formula	system	theory	remark	result
association complex formed by RuF5 and Al(CH3)3 in the gas phase before they exchange ligands to yield Ru(CH3)F4 and Al(CH3)2F	spin multiplicity 4	r2SCAN-D4//ωB97X-D3(BJ)	not checked against measurements	H(298 K) − ΣH(free reactants, 298 K) -121.0 kJ/mol
gas-phase dissociative electron attachment e⁻ + Hdmamp → (CH3)2NCH2C(CH3)2 + OH⁻	parent molecule: 1-dimethylamino-2-methyl-2-propanol	B2GP-PLYP-D3(BJ)//ωB97X-D3(BJ)	not checked against measurements	thermochemical reaction threshold ΔE(0 K) 2.19 eV
atomic I adsorbed on Al-terminated θ-CuAl2(001)	-	rev-vdW-DF2	this method missed its lab check on binding energies	harmonic free energy of adsorption at 10 Pa and 200 °C -1.87 eV; harmonic free energy of adsorption at 10 Pa and 300 °C -1.66 eV; harmonic free energy of adsorption at 10 Pa and 400 °C -1.46 eV
amorphous InGaZnO4	Zn atom (neighbours O at 1.91, 1.97, 2.04 and 2.12 Å; nearest metal Ga at 3.00 Å; 7.98 Å from the defect) at an O vacancy holding one H (charge 0; as H on metal; the missing O was bonded to 3 In and 1 Zn; nearest metals In at 2.1 Å, Zn at 2.3 Å, In at 2.5 Å, In at 2.8 Å and Ga at 3.0 Å)	LAK on r2SCAN geometries	not checked against measurements; a learned potential made the glass; the isotropic part lacks core polarization; this form is never the stable one in HSE06	Fermi contact term a_iso for ⁶⁷Zn 22.5 MHz; ⁶⁷Zn hyperfine principal value (smallest in magnitude) 21.3 MHz; principal ⁶⁷Zn hyperfine coupling constant of intermediate magnitude 21.6 MHz; ⁶⁷Zn hyperfine principal value (largest in magnitude) 24.8 MHz
gaseous MoO2(Me-amd)	name: (N,N'-dimethylacetamidinato)dioxomolybdenum	ωB97X-D3(BJ)	-	Mo partial atomic charge (Hirshfeld) 0.80 e; Hirshfeld (stockholder) charge of each O atom -0.42 e; Hirshfeld charge on the N,N'-dimethylacetamidinato ligand 0.04 e; Mo Hirshfeld spin population 0.84; Hirshfeld spin on each O 0.05; Hirshfeld spin population on the N,N'-dimethylacetamidinato ligand 0.07
amorphous In-Ga mixed oxide with a molar In-to-Ga ratio of 1:5	metal atom (of those within 4 Å) whose 1s level changes most at an O vacancy (charge +2)	DFT (r2SCAN)	such values missed their lab check; a learned potential made the glass; some sites include a lasting rearrangement of the glass	site-averaged magnitude of the ⁷¹Ga NMR quadrupolar coupling C_Q (6 such Ga sites) 22.5 MHz; min abs(C_Q) of ⁷¹Ga for 6 sites with Ga as that atom 10.5 MHz; highest gallium-71 quadrupolar coupling magnitude C_Q across 6 sites where the atom is gallium 34.6 MHz; 1σ spread in the absolute ⁷¹Ga quadrupole coupling constant C_Q across 6 sites where the atom is Ga 8.3 MHz
a free-standing (0001) film of 8 cation layers cut from α (corundum, R-3c) Al2O3	indexed on a 4.8 × 4.8 × 13.0 Å cell, with 2 HF taken up on each face per 20 Å² cell	PBEsol on r2SCAN+rVV10 geometries	not checked against measurements	γ_surf (mean of both faces, relative to the crystal and free HF at 0 K) -0.74 J/m^2; energy with respect to the bulk α phase (corundum, R-3c) and gas-phase HF at 0 K -112.7 meV per cation; mean HF uptake energy per molecule, relative to the adsorbate-free film (negative if downhill) -1.580 eV
amorphous SiO2 with 4.1 OH per nm²	reaction [C2H2N3]* + HfCl4 → Cl* + [C2H2N3]HfCl3 at a full inhibitor layer of 1,2,4-triazole (bound by triazole + OH* → C2H2N3* + H2O; 3.4 per nm²), less one molecule per cell,, 1.45 nm² cell, gas at 10 Pa	transition-state theory on HSE06-D3(BJ)//r2SCAN+rVV10	not checked against measurements; one patch of a glass that a learned potential made; the slab has a lower form; with estimated vibrations	log10 of the rate constant from the adsorbed state in s⁻¹ at 250 °C -2.5